When the (010) facet of Ga5AlN3Sb3 (space group #8) (film thickness 11.1 Å) is calculated with MACE-MPA-0 (machine-learned potential), the surface energy is 0.20 J m-2.

When the (110) surface of LiScPdSn (space group F-43m) (9.1 Å film) is calculated with r²SCAN+D3(BJ), the surface energy is 1.50 J m-2.

When the (100) facet of perovskite YFeO3 (film thickness 5.5 Å) is calculated with r2SCAN (remark: doubtful: it includes the strain energy of another functional's geometry), the surface energy is 1.18 J m-2.

When the (001) facet of LiGdO2 (space group #62) (film thickness 7.9 Å) is calculated with SevenNet-0 (machine-learned potential), the surface energy is 1.65 J m-2.

When the (100) facet of Pt2AuGa2 (space group #127) (film thickness 3.7 Å) is calculated with HSE06 (remark: doubtful: it includes the strain energy of another functional's geometry), the surface energy is 1.48 J m-2.

When the (110) facet of TaRu5Si4 (space group #123) (film thickness 8.2 Å) is calculated with PET-OMAD-S (machine-learned potential), the surface energy is 2.16 J m-2.

We ran r2SCAN on the (100) facet of AgCuSn (space group #139) (film thickness 6.2 Å) (remark: doubtful: it includes the strain energy of another functional's geometry) and found that its surface energy is 0.83 J m-2.

We ran r2SCAN on the (110) surface of Ba2CaWO6 (space group Fm-3m) (8.9 Å film) and found that its surface energy is 1.12 J m-2.

We ran PBEsol on the (010) facet of Cs2TlSb (space group #11) (film thickness 7.1 Å) and found that its surface energy is 0.25 J m-2.

When the (100) facet of BaAgBi (space group #129) (film thickness 7.5 Å) is calculated with SevenNet-0 (machine-learned potential), the surface energy is 0.32 J m-2.

When the (110) facet of TiMnIrZn (space group #216) (film thickness 4.2 Å) is calculated with MACE-MPA-0 (machine-learned potential), the surface energy is 1.67 J m-2.

We ran HSE06 on the (110) facet of Cs2TaF2Br4 (space group #12) (film thickness 12.2 Å) (remark: doubtful: it includes the strain energy of another functional's geometry) and found that its surface energy is 0.05 J m-2.

We ran r²SCAN+D3(BJ) on the (100) facet of YPdBC (space group #129) (film thickness 5.6 Å) and found that its surface energy is 2.27 J m-2.

When the (100) facet of Au4Cu3 (space group #139) (film thickness 4.4 Å) is calculated with EAM (force field), the surface energy is 1.63 J m-2.

When the (100) surface of CoPS (space group Pmn21) (13.4 Å film) is calculated with r2SCAN, the surface energy is 1.71 J m-2.

When the (10-10) facet of RuRh3 (space group #194) (film thickness 9.3 Å) is calculated with r²SCAN+rVV10 (remark: doubtful: it includes the strain energy of another functional's geometry), the surface energy is 2.82 J m-2.

When the (100) facet of Ba2MgBi2 (space group #36) (film thickness 9.9 Å) is calculated with r²SCAN+D4+SOC (remark: doubtful: it includes the strain energy of another functional's geometry), the surface energy is 0.69 J m-2.

When the (100) surface of Zr2Sn (space group Pnma) (5.9 Å film) is calculated with PBEsol, the surface energy is 1.66 J m-2.

When the (010) surface of GaAlS2Se (space group Cm) (7.5 Å film) is calculated with HSE06, the surface energy is 0.34 J m-2.

When the (110) facet of MgZr2Ir3 (space group #123) (film thickness 9.3 Å) is calculated with PBEsol, the surface energy is 1.66 J m-2.

When the (100) surface of TaPd3 (space group Pmmn) (11.3 Å film) is calculated with rMS-RPBEl (remark: doubtful: it includes the strain energy of another functional's geometry), the surface energy is 1.82 J m-2.

When the (11-20) facet of LuCuSi (space group #194) (film thickness 6.1 Å) is calculated with PBEsol, the surface energy is 1.97 J m-2.

When the (010) facet of Fe2Pt3Al (space group #65) (film thickness 17.5 Å) is calculated with r2SCAN (remark: doubtful: it includes the strain energy of another functional's geometry), the surface energy is 1.96 J m-2.

When the (100) facet of CaAg3In (space group #107) (film thickness 8.2 Å) is calculated with r2SCAN, the surface energy is 0.77 J m-2.